First-principles data

- NbV₅Sn₂ [P4̄m2, No. 115]: PET-MAD-S 1.6 (machine-learned potential) polycrystalline shear modulus in the Voigt-Reuss-Hill approximation 47.51 GPa, isotropic Young's modulus in the Voigt–Reuss–Hill (VRH) scheme 129.1 GPa, ω_max(Γ) of the simulation cell 268.2 1/cm, excess enthalpy over a mechanical mixture of Pm3̄n V₃Sn and Pm3̄n Nb₃Sn 24.31 meV per atom, Poisson's ratio (Voigt–Reuss–Hill average) 0.359, aggregate compressional wave velocity V_P 5.264 km s⁻¹
- Sn3Si2GeO12 [P1]: MACE-MPA-0 (machine-learned potential) polycrystalline shear modulus in the Voigt-Reuss-Hill approximation 17.10 GPa, isotropic Young's modulus in the Voigt–Reuss–Hill (VRH) scheme 41.35 GPa, ω_max(Γ) of the simulation cell 974.1 1/cm, excess enthalpy over a mechanical mixture of P2 SnSiO₄ and P2 SnGeO₄ 1.919 meV per atom, Poisson's ratio (Voigt–Reuss–Hill average) 0.209, aggregate compressional wave velocity V_P 3.466 km s⁻¹
- In4TeSeS2 [Cm]: PET-MAD-S 1.6+D3(BJ) (machine-learned potential) polycrystalline shear modulus in the Voigt-Reuss-Hill approximation 13.91 GPa, isotropic Young's modulus in the Voigt–Reuss–Hill (VRH) scheme 35.41 GPa, Poisson's ratio (Voigt–Reuss–Hill average) 0.273
- WGeSi [I4mm, No. 107]: SevenNet-0 (machine-learned potential) polycrystalline shear modulus in the Voigt-Reuss-Hill approximation 55.02 GPa, isotropic Young's modulus in the Voigt–Reuss–Hill (VRH) scheme 150.0 GPa, elastic constant C11 221.4 GPa, elastic constant C12 147.0 GPa, elastic constant C13 146.2 GPa, elastic constant C33 360.3 GPa
- MnFeNi₂ [Pmmm, No. 47]: PET-OMat-S (machine-learned potential) polycrystalline shear modulus in the Voigt-Reuss-Hill approximation 60.11 GPa, isotropic Young's modulus in the Voigt–Reuss–Hill (VRH) scheme 156.1 GPa
- ScInN₂ [P3m1, No. 156]: MACE-MPA-0 (machine-learned potential) polycrystalline shear modulus in the Voigt-Reuss-Hill approximation 44.59 GPa, isotropic Young's modulus in the Voigt–Reuss–Hill (VRH) scheme 117.9 GPa, elastic constant C11 187.0 GPa, elastic constant C12 96.33 GPa, elastic constant C13 73.42 GPa, elastic constant C33 146.7 GPa
- AlInGaAs₃ [Cc, No. 9]: GFN1-xTB (tight binding) polycrystalline shear modulus in the Voigt-Reuss-Hill approximation 22.03 GPa, isotropic Young's modulus in the Voigt–Reuss–Hill (VRH) scheme 58.14 GPa, ω_max(Γ) of the simulation cell 377.9 1/cm, Poisson's ratio (Voigt–Reuss–Hill average) 0.320, empirical-model Hv 3.326 GPa, aggregate compressional wave velocity V_P 4.023 km s⁻¹
- Ga2Al2Sb3P [P3m1]: PET-OMAD-S (machine-learned potential) polycrystalline shear modulus in the Voigt-Reuss-Hill approximation 28.63 GPa, isotropic Young's modulus in the Voigt–Reuss–Hill (VRH) scheme 73.26 GPa, elastic constant C11 95.20 GPa, elastic constant C12 39.81 GPa, elastic constant C13 28.13 GPa, elastic constant C33 115.7 GPa